H2F3⁻-mediated Si–N bond breaking in the Si(NH2)(OH)2-N(SiH3)2 cluster model of silicon nitride in water, 3 added explicit waters, c(etchant) = 1 mol/L, along the associative path by ωB97M-V/C-PCM//B3LYP-D4 (remark: this method missed its lab check; in ωB97M-V/SMD it lies below a neighboring minimum, so is no barrier from that side) -> ΔG‡ of TS4 (Si–N bond scission) measured from the separated reactants at 25 °C -16.2 kJ/mol
cleavage of the Si–O bond by aqueous OH⁻ in the SiF3-OSi(OH)3 cluster model of SiO2, 4 added explicit waters, c(etchant) = 1 mol/L, along the associative path by ωB97M-V/C-PCM//B3LYP-D4 (remark: this method missed its lab check) -> Gibbs energy of TS4 with respect to the separated reactants at 25 °C, step with Si-O bond scission and 2 H transfers -26.2 kJ/mol, ΔG of the product complex vs. separated reactants (25 °C) -79.2 kJ/mol
H2F3⁻-mediated Si–N bond breaking in the Si(NH2)F2-N(SiH3)2 cluster model of silicon nitride in water, 3 added explicit waters, c(etchant) = 1 mol/L, along the associative path by r2SCAN-D4/SMD//B3LYP-D4 (remark: this method missed its lab check) -> Gibbs energy ΔG of the 2-fold H-transfer transition state TS4 referenced to the separate reactants at 25 °C -68.1 kJ/mol, ΔG_IM4 relative to the sum of the isolated reactants (adduct, T = 25 °C) -95.3 kJ/mol, G(TS5, Si–N cleavage) − G(separated reactants) at 25 °C -70.3 kJ/mol, ΔG of the product complex vs. separated reactants (25 °C) -146.0 kJ/mol
H3PO4-mediated Si–N bond cleavage in the Si(NH2)2(OH)-NHSiH3 cluster model of SiN_x in water, no extra explicit H2O, [etchant] = 1 M, associative mechanism by ωB97M-V/SMD//B3LYP-D4 (remark: this method missed its lab check) -> ΔG‡ of TS4 (Si–N bond scission) measured from the separated reactants at 25 °C -33.0 kJ/mol, ΔG of the product complex vs. separated reactants (25 °C) -65.3 kJ/mol
aqueous cleavage of the Si-O bond of SiF-O at a corner of the cube Si8O12, whose other corners bear H (a cluster model of SiO2) by HF2⁻, 3 added explicit waters, c(etchant) = 1 mol/L, along the associative path by ωB97M-V/C-PCM//B3LYP-D4 (remark: this method missed its lab check) -> ΔG‡ of TS4 (Si–O bond scission) measured from the separated reactants at 25 °C 28.1 kJ/mol, ΔG of the product complex vs. separated reactants (25 °C) 4.0 kJ/mol
the aqueous cleavage of the Si-N bond of Si(NH2)F2-N(SiH3)2 (a cluster model of silicon nitride) by HO2⁻ (keeping its O-O bond), 3 further explicit waters, etchant at 1 mol/L, associative path by r2SCAN-D4/SMD//B3LYP-D4 (remark: this method missed its lab check; in ωB97M-V/SMD it lies below a neighboring minimum, so is no barrier from that side) -> Gibbs energy ΔG of the 2-fold H-transfer transition state TS4 referenced to the separate reactants at 25 °C -22.3 kJ/mol
Ge-N cleavage by aqueous HF2⁻ etchant on surface-oxidized Ge nitride (surface cluster model GeF3-NH2), 3 added explicit waters, c(etchant) = 1 mol/L, along the associative path by PBE0-D3(BJ)/SMD//B3LYP-D4 (remark: this method missed its lab check) -> TS4 free energy relative to the separate reactants at 25 °C (Ge-F forms, H transfer) -29.6 kJ/mol, ΔG_IM4 relative to the sum of the isolated reactants (adduct, T = 25 °C) -91.0 kJ/mol, G(TS5, Ge–N cleavage) − G(separated reactants) at 25 °C -22.5 kJ/mol, ΔG of the product complex vs. separated reactants (25 °C) -108.4 kJ/mol
Si–N bond scission in aqueous Si(NH2)3-NHBH2, a molecular model of SiBN, by H2O with the aid of H3PO4, 3 added explicit waters, c(etchant) = 1 mol/L, along the associative path by PBE0-D3(BJ)/SMD//B3LYP-D4 (remark: this method missed its lab check) -> TS4 free energy relative to the separate reactants at 25 °C (Si-O forms, H transfer) -19.0 kJ/mol, ΔG_IM4 relative to the sum of the isolated reactants (adduct, T = 25 °C) -90.0 kJ/mol, Gibbs free energy of TS5 (H transfer) relative to the separated reactants at 25 °C -23.7 kJ/mol, relative free energy ΔG of the adduct IM5 at 25 °C (separated reactants taken as zero) -24.5 kJ/mol, ΔG(TS6, Si–N cleavage) vs. separated reactants at 25 °C -9.9 kJ/mol, ΔG of the product complex vs. separated reactants (25 °C) -124.5 kJ/mol